Computed values

an N vacancy with added 2 H near the interface of SiO2 on the polar faces of GaN (1.3 Å into the GaN from interface 1, the Ga face, (0001), of GaN against SiO2) was studied in hybrid DFT (HSE06) (remark: one site in one model; the defect moves or rebonds away from this site; includes a wider rearrangement of the stack; not checked against measurements), where its binding energy (positive if bound) relative to 2 separate atoms of interstitial H 4.8 Å into the GaN (Fermi level at the CBM of GaN) equals 3.83 eV.